Simulation summary

| Compound | Space group | System | Method | Electron affinity [eV] |
|---|---|---|---|---|
| AgPbAsS3 | P21/c | (001) surface, 7.3 Å film | hybrid DFT (HSE06) | 3.39 |
| Si2CGe(110) | No. 42 | film 9.7 angstroms in thickness | TASK | 4.27 |